Calculated properties

r²SCAN ΔSCF on HSE06 geometries gives a Si atom (bonded to 3 O at 1.62 to 1.67 Å and 1 Si at 2.48 Å; 1.4 Å from the defect's centre; 4.4 Å into the amorphous SiO2 from the interface) at an O vacancy (charge 0; 5.4 Å into the amorphous SiO2 from the interface) in a stack of SiO2 on 4H-SiC(1-100) (remark: atoms' shifts narrowly missed their lab check; one small model of the interface; the frozen core made Si's shifts 12% too large in test molecules; includes this model's interface dipole) a Si 2p CLS vs. the mean BE inside defect-free 4H-SiC of 1.91 eV.

r²SCAN ΔSCF gives the vacancy–silicon complex (Vac_B–Si_B) in cubic boron arsenide (F-43m) (charge -2, atom: Si with 4 As at 2.26 to 2.30 Å, part of the defect) (remark: such values missed their lab check; one k-point can split like atoms by about 0.3 eV; the frozen core may make Si's shifts 10 to 20% too large) a Si 2p XPS chemical shift vs. Si on the B site (q = +1) of -1.39 eV, an initial-state Si 2p binding-energy shift with respect to the Si_B defect with charge +1 of -1.35 eV and a final-state contribution to the Si 2p core-level shift relative to Si on the B site in charge state +1 of -0.04 eV.

r²SCAN ΔSCF on HSE06 geometries gives a Si atom (bonded to 3 O at 1.62 to 1.65 Å and 1 Si at 2.56 Å; 1.3 Å from the defect's centre; 1.7 Å into the amorphous SiO2 from the interface) at an O vacancy (charge 0; 2.2 Å into the amorphous SiO2 from the interface) in a stack of SiO2 on Si0.5Ge0.5(001) strained to Si (remark: atoms' shifts narrowly missed their lab check; one small model of the interface; the alloy is an ordered stand-in; the frozen core made Si's shifts 12% too large in test molecules) a ΔEB(Si 2p) relative to the same atom in the defect-free system of -0.60 eV.

r²SCAN ΔSCF on HSE06 geometries gives a Si atom (bonded to 3 Si at 2.36 to 2.50 Å; 2.0 Å from the defect's centre; 7.8 Å into the Si from the other interface) at a Si vacancy (charge 0; 7.5 Å into the Si from the interface) in a stack of epi-Si0.75Ge0.25 on (001) Si with no strain relaxation (remark: atoms' shifts narrowly missed their lab check; one small model of the interface; the frozen core made Si's shifts 12% too large in test molecules; includes this model's interface dipole) a Si 2p binding energy shift referenced to the average in the interior of defect-free Si0.75Ge0.25 of -0.08 eV.

HSE06 ΔSCF predicts that a Si atom (bonded to 4 O at 1.59 to 1.65 Å; 4.0 Å from the defect's centre; 2.2 Å into the amorphous SiO2 from the interface) at an O dangling bond (backed by one Si) (charge +1; 4.2 Å into the amorphous SiO2 from the interface) in a stack of SiO2/Si(111) (remark: atoms' shifts narrowly missed their lab check; one small model of the interface; atoms move off their sites; the defect has rebonded away from its first site; the frozen core made Si's shifts 12% too large in test molecules; includes this model's interface dipole; not converged with the cell's size) has a ΔBE(Si 2p) vs. the interior mean of defect-free Si of 4.00 eV.

PBEsol ΔSCF on HSE06 geometries predicts that a Si atom (bonded to 1 F at 1.59 Å, 1 O at 1.63 Å and 2 Si at 2.32 to 2.33 Å; bonded to the added F; 0.6 Å into the Si from the Si/SiO2 interface at the channel's lower face) at a Si dangling bond (backed by two Si and one O) with added F (charge 0; at the Si/SiO2 interface at the channel's lower face) in a stack of HfO2/SiO2 on silicon(001) (model 2) (remark: atoms' shifts narrowly missed their lab check; one small model of the interface; the frozen core made Si's shifts 12% too large in test molecules) has a ΔBE(Si 2p) vs. the interior mean of defect-free Si of 1.61 eV, an initial-state (IS) core-level shift ΔEIS of Si 2p, with the mean binding energy inside the defect-free silicon taken as zero of 0.86 eV and a final-state relaxation part of the Si 2p chemical shift vs. the average line inside defect-free silicon of 0.75 eV.

HSE06 ΔSCF predicts that a Si atom (bonded to 4 N at 1.66 to 1.82 Å; 2.3 Å from the defect's centre; 4.6 Å into the amorphous Si3N4 from the interface) at interstitial H (charge +1; 3.3 Å into the amorphous Si3N4 from the interface) in a stack of Si3N4/Si(111) (remark: atoms' shifts narrowly missed their lab check; one small model of the interface; the frozen core made Si's shifts 12% too large in test molecules; includes this model's interface dipole) has a ΔBE(Si 2p) vs. the interior mean of defect-free Si of 3.27 eV.

PBEsol ΔSCF on HSE06 geometries gives a Si atom (bonded to 3 Si at 2.38 to 2.41 Å; 0.0 Å from the defect's centre; 0.5 Å into the Si0.75Ge0.25 from the interface) at a Si dangling bond (backed by three Si) (charge -1; 0.5 Å into the Si0.75Ge0.25 from the interface) in a stack of SiO2 on Si0.75Ge0.25(001) pseudomorphic to Si (remark: atoms' shifts narrowly missed their lab check; one small model of the interface; the alloy is an ordered stand-in; the frozen core made Si's shifts 12% too large in test molecules) a ΔEB(Si 2p) relative to the same atom in the defect-free system of -1.25 eV, a Si 2p chemical shift due to initial-state effects, relative to the same atom in the defect-free system of -0.96 eV and a final-state relaxation contribution to the Si 2p BE shift vs. the same atom with no defect of -0.29 eV.

PBEsol ΔSCF on r²SCAN geometries predicts that the silicon–aluminum complex (Si_Zr–Al_Zr) in monoclinic zirconia (P21/c) (charge -1, atom: Si with 4 O at 1.65 to 1.67 Å, part of the defect) (remark: such values missed their lab check; the frozen core may make Si's shifts 10 to 20% too large) has a Si 2p XPS chemical shift vs. Si on the Zr site (q = 0) of -0.60 eV.

HSE06 ΔSCF predicts that a Si atom (bonded to 3 Si at 2.35 to 2.39 Å; 2.1 Å from the defect's centre; 3.0 Å into the Si0.75Ge0.25 from the Si0.75Ge0.25/SiO2 interface at the channel's upper face) at a Si vacancy (charge -2; 1.7 Å into the Si0.75Ge0.25 from the Si0.75Ge0.25/SiO2 interface at the channel's upper face) in a stack of HfO2/SiO2 on (001) Si0.75Ge0.25 coherently strained to silicon (remark: atoms' shifts narrowly missed their lab check; one small model of the interface; the alloy is an ordered stand-in; atoms move off their sites; the frozen core made Si's shifts 12% too large in test molecules) has a Si 2p binding energy shift referenced to the average in the interior of defect-free Si0.75Ge0.25 of -1.43 eV.

PBEsol ΔSCF on HSE06 geometries predicts that a Si atom (bonded to 1 B at 2.08 Å and 3 Si at 2.32 to 2.37 Å; bonded to the added B; 1.9 Å into the Si from the interface) at a Si dangling bond (backed by two Si and one O) with B in place of the Si (charge 0; 0.9 Å into the Si from the interface) in a stack of HfO2/Si(001) (remark: atoms' shifts narrowly missed their lab check; one small model of the interface; the frozen core made Si's shifts 12% too large in test molecules) has a ΔBE(Si 2p) vs. the interior mean of defect-free Si of -0.18 eV, an initial-state (IS) core-level shift ΔEIS of Si 2p, with the mean binding energy inside the defect-free silicon taken as zero of -0.30 eV and a final-state relaxation part of the Si 2p chemical shift vs. the average line inside defect-free silicon of 0.12 eV.

PBEsol ΔSCF on HSE06 geometries gives a Si atom (bonded to 3 N at 1.71 to 1.79 Å and 1 Se at 2.27 Å; bonded to the added Se; 2.1 Å into the amorphous Si3N4 from the interface at the metal face (0001) of Al0.25Ga0.75N) at an N dangling bond (backed by two Si and one Al) with Se in place of the N (charge 0; 1.4 Å into the amorphous Si3N4 from the interface at the metal face (0001) of Al0.25Ga0.75N) in a stack of Si3N4 on the polar faces of Al0.25Ga0.75N (remark: atoms' shifts narrowly missed their lab check; one small model of the interface; the frozen core made Si's shifts 12% too large in test molecules) a ΔEB(Si 2p) relative to the same atom in the defect-free system of -0.37 eV, a Si 2p chemical shift due to initial-state effects, relative to the same atom in the defect-free system of -0.12 eV and a final-state relaxation contribution to the Si 2p BE shift vs. the same atom with no defect of -0.25 eV.

HSE06 ΔSCF predicts that a Si atom (bonded to 3 N at 1.70 to 1.74 Å and 1 Br at 2.20 Å; bonded to the added Br; 2.0 Å into the amorphous Si3N4 from the interface) at a Si dangling bond (backed by three N) with added Br (charge 0; 2.6 Å into the amorphous Si3N4 from the interface) in a stack of SiO2 on Si3N4 (remark: atoms' shifts narrowly missed their lab check; one small model of the interface; the frozen core made Si's shifts 12% too large in test molecules) has a core-level shift (CLS) of Si 2p from its mean binding energy inside the pristine (defect-free) amorphous Si3N4 of 0.47 eV.

r²SCAN ΔSCF predicts that the silicon–indium complex (Si_Ge–In_Ge) in diamond-cubic germanium (Fd-3m) (at the measured lattice, charge -1, atom: Si with 3 Ge at 2.39 Å and 1 In at 2.52 Å, part of the defect) (remark: such values missed their lab check; one k-point can split like atoms by about 0.3 eV; the frozen core may make Si's shifts 10 to 20% too large) has a Si 2p XPS chemical shift vs. Si on the Ge site (q = 0) of -0.69 eV, an initial-state Si 2p binding-energy shift with respect to the Si_Ge defect with charge 0 of -0.68 eV and a final-state contribution to the Si 2p core-level shift relative to Si on the Ge site in charge state 0 of -0.01 eV.

PBEsol ΔSCF on r²SCAN geometries gives the silicon–aluminum complex (Si_B–Al_B) in h-boron nitride (P63/mmc) (at the measured lattice, charge -1, atom: Si with 3 N at 1.72 to 1.76 Å and 1 B at 2.13 Å, part of the defect) (remark: such values missed their lab check; the frozen core may make Si's shifts 10 to 20% too large) a Si 2p XPS chemical shift vs. Si on the B site (q = +1) of -3.50 eV.

r²SCAN ΔSCF on HSE06 geometries predicts that a Si atom (bonded to 1 O at 1.67 Å and 3 N at 1.69 to 1.71 Å; 1.6 Å from the defect's centre; 1.4 Å into the amorphous Si2N2O from the interface) at an N vacancy (charge +1; 0.7 Å into the amorphous Si2N2O from the interface) in a stack of Si2N2O on Si(001) (remark: atoms' shifts narrowly missed their lab check; one small model of the interface; atoms move off their sites; the frozen core made Si's shifts 12% too large in test molecules) has a ΔEB(Si 2p) relative to the same atom in the defect-free system of 0.52 eV.